{"formula": "Hg2Mg2SSe3", "sg": "No. 156", "case": "under biaxial strain of -2% in the (10-10) plane", "xc": "HSE06", "softest optical mode frequency at q = 0 (negative if unstable) [cm⁻¹]": 20.42}
{"formula": "Ti5Ir4Al", "sg": "P4/mmm", "xc": "MACE-MPA-0 (machine-learned potential)", "softest optical mode frequency at q = 0 (negative if unstable) [cm⁻¹]": 50.02}
{"formula": "AlGeO3", "sg": "No. 162", "case": "at p = 5 GPa", "xc": "r²SCAN", "softest optical mode frequency at q = 0 (negative if unstable) [cm⁻¹]": 204.4, "average lattice thermal conductivity at 300 K [W/(m·K)]": 53.15, "in-plane (⊥ c) lattice thermal conductivity at 300 K [W/(m·K)]": 60.41, "c-axis component of the lattice thermal conductivity tensor at 300 K [W/(m·K)]": 38.61, "average lattice thermal conductivity of the isotopically pure crystal at 300 K [W/(m·K)]": 55.29}
{"formula": "In2CuAuTe4", "sg": "No. 121", "xc": "optB88-vdW", "softest optical mode frequency at q = 0 (negative if unstable) [cm⁻¹]": 19.60}
{"formula": "SnSi7", "sg": "No. 8", "case": "under biaxial strain of -0.8% in the (001) plane", "xc": "r²SCAN", "softest optical mode frequency at q = 0 (negative if unstable) [cm⁻¹]": 74.76}
{"formula": "ZnTa2C", "sg": "No. 166", "xc": "PET-MAD-S 1.6 (machine-learned potential)", "softest optical mode frequency at q = 0 (negative if unstable) [cm⁻¹]": 119.8}
{"formula": "double perovskite Sr2AlTaO6", "sg": "Fm-3m", "case": "-2.4% uniaxial strain along [001]", "xc": "PET-OMat-S (machine-learned potential)", "softest optical mode frequency at q = 0 (negative if unstable) [cm⁻¹]": -49.36}
{"formula": "Na2LiNbS4", "sg": "P-42m", "xc": "r²SCAN", "softest optical mode frequency at q = 0 (negative if unstable) [cm⁻¹]": 42.49, "relative permittivity εr (electronic contribution, averaged over directions)": 2.478, "n∞ (orientational average)": 1.574, "Δn (ne − no)": 0.087}
{"formula": "TaIrCu", "sg": "Cmcm", "xc": "PBEsol", "softest optical mode frequency at q = 0 (negative if unstable) [cm⁻¹]": 58.29}
{"formula": "NbSi2C3", "sg": "Imm2", "xc": "r²SCAN", "softest optical mode frequency at q = 0 (negative if unstable) [cm⁻¹]": 169.9}
{"formula": "aluminum nitride (AlN)", "case": "uniaxial [0001] strain of -1%", "experiment": "unstrained AlN (2H, P63mc): thermal conductivity 2.85 W/(cm K); unstrained AlN (P63mc): thermal conductivity 285 W/(m K) (300 K), thermal conductivity 250 W/(m K) (ceramic)", "xc": "PET-OMat-S (machine-learned potential)", "softest optical mode frequency at q = 0 (negative if unstable) [cm⁻¹]": 234.1, "average lattice thermal conductivity at 300 K [W/(m·K)]": 285.6, "in-plane (⊥ c) lattice thermal conductivity at 300 K [W/(m·K)]": 292.1, "c-axis component of the lattice thermal conductivity tensor at 300 K [W/(m·K)]": 272.5, "average lattice thermal conductivity of the isotopically pure crystal at 300 K [W/(m·K)]": 285.9}
{"formula": "W5Ta", "sg": "No. 65", "case": "uniaxial [001] strain of -2.4%", "xc": "r²SCAN", "softest optical mode frequency at q = 0 (negative if unstable) [cm⁻¹]": 148.4}